- Ruddlesden–Popper Li2SrNb2O7 [I4/mmm]: DFT-r2SCAN ΔHf -2.92 eV/atom
- Mn3F8 [P-1]: DFT-PBE net magnetic moment μ 0.45 μB per atom
- CmHfTa3C5 [P6_3mc]: DFT-r2SCAN atomic volume 12.2 Å³ per atom
- Na2PtH4 [I4/mmm]: DFT-HSE06 ΔHf -0.44 eV/atom
- K3AlF6 [I4/m]: DFT-HSE06 calculated smallest direct band-gap energy Eg,dir 8.76 eV, ρ 2.72 g/cm^3
- beta-CrPO4: DFT-r2SCAN ρ 3.95 g/cm^3, formation energy with respect to competing phases -31 meV per atom, cohesive energy of the solid 5.46 eV/atom
- VReNi3Si [R3m]: DFT-r2SCAN net magnetic moment μ 0.20 μB per atom
- EuPtAl [Pnma]: DFT-r2SCAN ρ 9.91 g/cm^3, formation energy with respect to competing phases -11 meV per atom, cohesive energy of the solid 4.84 eV/atom, electronic density of states at the Fermi level N(EF) 0.91 per eV per atom
- Rb2PdUO5 [P4/mmm]: DFT-HSE06 calculated smallest direct band-gap energy Eg,dir 2.93 eV
- MgMnO2(OH)2 [P21/c]: r²SCAN+rVV10 largest atomic magnetic moment 2.53 μ_B, magnetization 0.00 T, ferromagnetic stabilization energy relative to the lowest competing magnetic order -3 meV per magnetic atom
- KVCl3 [P6_3/mmc]: r²SCAN+rVV10 largest atomic magnetic moment 2.35 μ_B, magnetization 0.00 T, ferromagnetic stabilization energy relative to the lowest competing magnetic order -178.3 meV per magnetic atom
- O3-Na3Ni2SbO6: DFT-PBE atomic volume 11.2 Å³ per atom